DFT results

* hydroxylated anatase TiO2 (001) facet with 4.7 singly coordinated OH groups per nm², Ti atom (in C9H21O3Ti; bonded to 3 O, and to 2 O of the surface) of the adsorbed product of the step O-H* + Ti(OiPr)4 → O-Ti(OiPr)3* + iPrOH, adsorption density 0.78 nm⁻²: PBEsol ΔSCF on r2SCAN+rVV10 geometries (remark: its lab check passed, but had no case like this; the real surface's full reconstruction is left out; its calibration, in a metal, may not carry over; the product may have lower forms; less sure for a transition metal in a compound) EB(Ti 2p3/2) (adsorbate-free surface E_vac = 0, calibrated to one experimental line) 462.16 eV
* clean C54-TiSi2(001), surface Ti atom (bonded to 8 Si, and to N of the adsorbate; 0.1 Å below the adsorbate-free surface's top heavy atom) beside reacted N2O (split into N2 (on Ti) and O (on Si and Ti)), adsorption density 0.64 nm⁻²: RPBE ΔSCF on r2SCAN+rVV10 geometries (remark: its lab check passed, but had no case like this; the thin slab distorts; the surface is metastable, as it has a lower form; its calibration, in a metal, may not carry over; other products may be lower) titanium 2p3/2 electron binding energy below the Fermi level after calibration against a single experimental peak 453.64 eV
* a-HfO2 and a-SiO2 between two TiN(001) electrodes (+1.7 O/nm²), mean line of the regular Ti atoms inside the electrode in a stack: r2SCAN ΔSCF (remark: one small model of the interface) Ti 2p3/2 CEBE (zero at EF, scale calibrated to one measured line) 455.13 eV
* bare, unpassivated (100) TiN, surface Ti atom (bonded to 5 N, and to N of the adsorbate; 0.1 Å below the adsorbate-free surface's top heavy atom) beside reacted N2O (split into N2 (on Ti) and O (on Ti)), adsorption density 0.86 nm⁻²: RPBE ΔSCF on r2SCAN+rVV10 geometries (remark: its lab check passed, but had no case like this; its calibration, in a metal, may not carry over; other products may be lower) titanium 2p3/2 electron binding energy below the Fermi level after calibration against a single experimental peak 454.74 eV
* adsorbate-free Ru(0001), Ti atom (in Cl2Ti; bonded to 2 Cl, and to 4 Ru of the surface) of the adsorbed product of the step TiCl3* → TiCl2* + Cl* (earlier: TiCl4 dissociates at its bond to Cl), adsorption density 0.99 nm⁻²: PBEsol ΔSCF on r2SCAN+rVV10 geometries (remark: its lab check passed, but had no case like this; its calibration, in a metal, may not carry over; the product may have lower forms; less sure for a transition metal in a compound) titanium 2p3/2 electron binding energy below the Fermi level after calibration against a single experimental peak 454.23 eV
* amorphous HfO2 between TiN(001) electrodes with 5.2 more O per nm², Ti atom (bonded to 5 N at 1.94 to 2.12 Å; 4.1 Å from the defect's centre; 0.3 Å into the electrode from the electrode's outer plane) at H on O's site (2.6 Å into the amorphous HfO2 from the electrode's outer plane) in a stack: LAK ΔSCF on r2SCAN geometries (remark: atoms' shifts narrowly missed their lab check; one small model of the interface; the stack has a lower, rebuilt form; atoms move off their sites) Ti 2p3/2 CEBE (zero at EF, scale calibrated to one measured line) 455.24 eV, shift in the titanium 2p binding energy from its average in the interior of the electrode in the structure without the defect 0.31 eV
* hydroxyl-terminated MgO(111) with 13.1 bridging OH groups per square nanometer, Ti atom (bonded to 4 Cl, and to O of the surface) of intact adsorbed TiCl4, adsorption density 1.09 nm⁻²: HSE06 ΔSCF on r2SCAN+rVV10 geometries (remark: its lab check passed, but had no case like this; its calibration, in a metal, may not carry over; a bond of the surface opens; less sure, as electrons probably drifted into a level that the hole pulls down; less sure for a transition metal in a compound) EB(Ti 2p3/2) (adsorbate-free surface E_vac = 0, calibrated to one experimental line) 460.42 eV
* gaseous tetrakis(diethylamido)titanium (Ti(NEt2)4), Ti atom (bonded to 4 N), isolated molecule: HSE06 ΔSCF on r2SCAN+rVV10 geometries (remark: its calibration, in a metal, may not carry over; less sure for a transition metal in a compound) Ti 2p3/2 BE (vs. E_vac, one-point calibration to experiment) 460.38 eV
* amorphous HfO2 on amorphous SiO2, added Ti atom (bonded to 5 O at 2.02 to 2.32 Å and 1 Si at 2.67 Å; at the interface) at Ti on Hf's site (charge -3; spin moment 1 μB; at the interface) in a stack: PBEsol ΔSCF on HSE06 geometries (remark: atoms' shifts narrowly missed their lab check; one small model of the interface; the mean of any spin-split line; includes a wider rearrangement of the stack; atoms move off their sites) ECL(Ti 2p3/2) − E_VBM(a-HfO2) on a binding-energy scale calibrated to one measured line 454.56 eV
* monoclinic HfO2(001) sandwiched between Ti3AlC(001) electrodes, Ti atom (bonded to 2 C at 2.09 to 2.10 Å and 4 Al at 2.78 to 2.99 Å; 4.1 Å into the electrode from the electrode's outer plane) in a stack: r2SCAN ΔSCF (remark: atoms' shifts narrowly missed their lab check; one small model of the interface; the stack's own moments are left out) Ti 2p3/2 CEBE (zero at EF, scale calibrated to one measured line) 454.22 eV, XPS binding-energy shift of Ti 2p referenced to the average line in the electrode's interior 0.05 eV
* metal-insulator-metal stack of monoclinic (010) ZrO2 with (001) TiN electrodes, Ti atom (bonded to 5 N at 2.07 to 2.20 Å and 1 O at 2.18 Å; in the electrode's outer plane) in a stack: PBEsol ΔSCF on r2SCAN geometries (remark: atoms' shifts narrowly missed their lab check; one small model of the interface; the stack has a lower, rebuilt form; the stack's own moments are left out) Ti 2p3/2 CEBE (zero at EF, scale calibrated to one measured line) 455.73 eV, XPS binding-energy shift of Ti 2p referenced to the average line in the electrode's interior 0.17 eV, Ti 2p BE shift due to initial-state effects, relative to the average BE inside the electrode 0.23 eV, screening part of the Ti 2p XPS chemical shift, measured from the mean peak position inside the electrode -0.06 eV
* gaseous titanium tetrafluoride (TiF4), Ti atom (bonded to 4 F), isolated molecule: HSE06 ΔSCF on r2SCAN+rVV10 geometries (remark: its calibration, in a metal, may not carry over; less sure for a transition metal in a compound) Ti 2p3/2 BE (vs. E_vac, one-point calibration to experiment) 467.63 eV
* adsorbate-free Mo(110), Ti atom (in Cl2Ti; bonded to 2 Cl, and to 4 Mo of the surface) of the adsorbed product of the step TiCl3* → TiCl2* + Cl* (earlier: TiCl4 dissociates at its bond to Cl), adsorption density 0.89 nm⁻²: r2SCAN ΔSCF on r2SCAN+rVV10 geometries (remark: its lab check passed, but had no case like this; its calibration, in a metal, may not carry over; the product may have lower forms; less sure for a transition metal in a compound) titanium 2p3/2 electron binding energy below the Fermi level after calibration against a single experimental peak 453.86 eV
* gaseous tetraisopropoxotitanium (Ti(OiPr)4), Ti atom (bonded to 4 O), isolated molecule: HSE06 ΔSCF on r2SCAN+rVV10 geometries (remark: its calibration, in a metal, may not carry over; less sure for a transition metal in a compound) Ti 2p3/2 BE (vs. E_vac, one-point calibration to experiment) 462.47 eV
* bare, unpassivated (10-10) AlN, Ti atom (bonded to 4 Cl, and to 2 N of the surface) of intact adsorbed TiCl4, adsorption density 1.08 nm⁻²: HSE06 ΔSCF on r2SCAN+rVV10 geometries (remark: its lab check passed, but had no case like this; partly dissociated, with a bond stretched by over 18%; its calibration, in a metal, may not carry over; less sure, as electrons probably drifted into a level that the hole pulls down; less sure for a transition metal in a compound) EB(Ti 2p3/2) (adsorbate-free surface E_vac = 0, calibrated to one experimental line) 462.28 eV
* bare, unpassivated (110) RuAl, Ti atom (bonded to 4 F, and to Ru of the surface) of intact adsorbed TiF4, adsorption density 1.00 nm⁻²: PBEsol ΔSCF on r2SCAN+rVV10 geometries (remark: its lab check passed, but had no case like this; its calibration, in a metal, may not carry over; less sure for a transition metal in a compound) titanium 2p3/2 electron binding energy below the Fermi level after calibration against a single experimental peak 455.50 eV